Calculated properties

compound, system, functional, remark, result
"Hf(OiPr)4 adsorbed on 4H-SiC(0001), with one OH on each top Si atom", "intact molecule, surface coverage 0.56 nm^-2", ωB97M-V//r²SCAN+rVV10, "not checked against measurements; an idealized termination; counts from the monomer, though the vapour can be largely dimers", adsorption energy (negative if bound) -1.40 eV
HCl on the bare RuAl(110) surface, "intact molecule, surface coverage 1.00 nm^-2", vdW-DF2, "the same calculation in r2SCAN+rVV10 missed its lab check; at best metastable, as a reacted form is lower in r2SCAN+rVV10", adsorption energy (negative if bound) -0.23 eV
Ir(acac)(CO)2 adsorbed on Ir(111) precovered with 5.6 NH per nm², "1.61 nm² cell, acac: acetylacetonate", optB88-vdW//rev-vdW-DF2, "the same calculation in rev-vdW-DF2 missed its lab check on clean surfaces; the layer rearranges into a higher form than its reference, and a lower one may exist; the layer has a lower arrangement that the search missed; the search may have missed a lower arrangement of the layer", adsorption energy (negative if bound) -1.97 eV; change in adsorption energy from the clean surface (positive if weaker) 1.02 eV
Al(CH3)2I on the Al-terminated (110) surface of Al3Ti, -, optB88-vdW//rev-vdW-DF2, "the same calculation in rev-vdW-DF2 missed its lab check; an adsorbate has partly split; some starts fell apart, so it may be short-lived", "adsorption energy (negative if bound) -1.30 eV; formation energy (against Al(s), CH4(g), HI(g) and H2(g)) -1.23 eV"
CH3CH2C(O)CHCHCCH on the (110) surface of molybdenum, -, rev-vdW-DF2, this method missed its lab check, "adsorption energy (negative if bound) -6.22 eV; formation energy (against CH4(g), H2O(g) and H2(g)) 3.88 eV"
adsorbed [Cu(acac)2] on the (111) surface of copper, acac: acetylacetonate, r²SCAN+rVV10//rev-vdW-DF2, the same calculation in rev-vdW-DF2 missed its lab check, "adsorption energy (negative if bound) -2.00 eV; formation energy (against Cu(s), CH4(g), H2O(g) and H2(g)) 11.08 eV"
"AlMe2Cl adsorbed on bare diamond(100), with symmetric dimers (2×1)", "intact molecule, surface coverage 0.99 nm^-2", rev-vdW-DF2//r²SCAN+rVV10, "the same calculation in r2SCAN+rVV10 missed its lab check; partly dissociated, with a bond stretched by over 18%; counts from the monomer, though the vapour can be largely dimers; at best metastable, as a reacted form is lower in r2SCAN+rVV10", adsorption energy (negative if bound) -1.11 eV
atomic I adsorbed on Co/Si-terminated CoSi(100) precovered with 7.7 O per nm², 1.17 nm² cell, RPBE//rev-vdW-DF2, the same calculation in rev-vdW-DF2 missed its lab check on clean surfaces; the surface itself rearranges; the layer rearranges into a lower form than its reference; the layer has a lower arrangement that the search missed, adsorption energy (negative if bound) -1.88 eV; change in adsorption energy from the clean surface (positive if weaker) 0.31 eV
"Cl adsorbed on Ge(100)-(2×1):H, one H per dimer atom", coverage of 0.78 × 10¹⁴ cm⁻², r²SCAN+rVV10, "not checked against measurements; a self-trapped state could be lower; the gap nearly closes, so it's sensitive to the cell and method", adsorption energy (negative if bound) -1.76 eV; adsorption energy (against half a free Cl2 molecule) -0.45 eV
"EtSH adsorbed on dried amorphous SiO2, with strained, exposed Si and 1.4 free OH per nm²", "coverage 0.69 per nm², intact", HSE06-D3//r²SCAN+rVV10, "the same calculation in r2SCAN+rVV10 missed its lab check; one small patch, and a learned potential made the glass; the surface is metastable, as it has a lower form; at best metastable, as a reacted form is lower in r2SCAN+rVV10", adsorption energy (negative if bound) -1.06 eV
"SiBr4 adsorbed on fluorinated monoclinic HfO2(-111), with 18.3 F per nm²", "coverage 0.76 per nm², intact", rev-vdW-DF2//r²SCAN+rVV10, "not checked against measurements; the surface is metastable, as it has a lower form", adsorption energy (negative if bound) -0.39 eV
Zr(NEtMe)4 adsorbed on amorphous Al2O3 with 7.2 F per nm², "intact molecule, surface coverage 0.45 nm^-2", ωB97M-V//r²SCAN+rVV10, "not checked against measurements; one small patch, and a learned potential made the glass; the surface is metastable, as it has a lower form", adsorption energy (negative if bound) -2.90 eV
AlCl2I/IrAl(110) with mixed Al/Ir termination, -, optB88-vdW//rev-vdW-DF2, the same calculation in rev-vdW-DF2 missed its lab check, "adsorption energy (negative if bound) -2.64 eV; formation energy (against Al(s), HCl(g), HI(g) and H2(g)) -5.81 eV"
BH2Cl adsorbed on W(110), -, r²SCAN+rVV10//rev-vdW-DF2, the same calculation in rev-vdW-DF2 missed its lab check, "adsorption energy (negative if bound) -3.21 eV; formation energy (against BH3(g), HCl(g) and H2(g)) -4.15 eV"
SiCl4 on am-InGaZnO4 with a surface OH concentration of 6.9×10¹⁴ cm⁻², "intact molecule, surface coverage 0.86 nm^-2", HSE06-D3//r²SCAN+rVV10, "not checked against measurements; one small patch, and a learned potential made the glass; the surface is metastable, as it has a lower form; at best metastable, as a reacted form is lower in r2SCAN+rVV10", adsorption energy (negative if bound) -1.27 eV
AsH3(ads) on bare β-phase Ga2O3(010), "intact molecule, surface coverage 0.73 nm^-2", ωB97M-V//r²SCAN+rVV10, "not checked against measurements; the surface is metastable, as it has a lower form; at best metastable, as a reacted form is lower in r2SCAN+rVV10", adsorption energy (negative if bound) -1.01 eV
SiCl4 adsorbed on bare anatase TiO2(001), "coverage 0.78 per nm², intact", RPBE-D3//r²SCAN+rVV10, "not checked against measurements; the real surface's reconstruction is left out; at best metastable, as a reacted form is lower in r2SCAN+rVV10", adsorption energy (negative if bound) -1.34 eV
SiHCl3 adsorbate on the Si termination of hexagonal MoSi2(10-11), -, r²SCAN+rVV10//rev-vdW-DF2, the same calculation in rev-vdW-DF2 missed its lab check, "adsorption energy (negative if bound) -0.42 eV; formation energy (against HCl(g), SiH4(g) and H2(g)) -2.96 eV"
"atomic Cl adsorbed on hydroxylated bixbyite In2O3(111), with 3.4 bridging OH per nm²", coverage of 0.56 × 10¹⁴ cm⁻², RPBE-D3//r²SCAN+rVV10, "not checked against measurements; a self-trapped state could be lower; the gap nearly closes, so it's sensitive to the cell and method", adsorption energy (negative if bound) -1.33 eV; adsorption energy (against half a free Cl2 molecule) -0.03 eV
adsorbed NH3 on Si-terminated C54-TiSi2(111), -, optB88-vdW//rev-vdW-DF2, the same calculation in rev-vdW-DF2 missed its lab check, adsorption energy (negative if bound) -0.69 eV
Al(N(CH3)2)2(CH3) adsorbed on Al-terminated Al3Ta(110), -, r²SCAN+rVV10//rev-vdW-DF2, the same calculation in rev-vdW-DF2 missed its lab check, "adsorption energy (negative if bound) -3.10 eV; formation energy (against Al(s), CH4(g), NH3(g) and H2(g)) 1.38 eV"
AlMe2Cl adsorbed on bare monoclinic WO3(001), "intact molecule, surface coverage 0.92 nm^-2", RPBE-D3//r²SCAN+rVV10, "not checked against measurements; counts from the monomer, though the vapour can be largely dimers; at best metastable, as a reacted form is lower in r2SCAN+rVV10", adsorption energy (negative if bound) -1.13 eV
"atomic H adsorbed on θ-TaN(0001), with a full layer of NH in the places of the next N", coverage of 1.12 × 10¹⁴ cm⁻², RPBE, not checked against measurements; an idealized termination, adsorption energy (negative if bound) -2.11 eV; adsorption energy (against half a free H2 molecule) 0.17 eV
SiH3N(C(CH3)(NCH(CH3)2))(CH(CH3)2) adsorbed on Si-terminated NiSi2(111), -, RPBE//rev-vdW-DF2, the same calculation in rev-vdW-DF2 missed its lab check, "adsorption energy (negative if bound) 0.73 eV; formation energy (against CH4(g), NH3(g), SiH4(g) and H2(g)) 9.04 eV"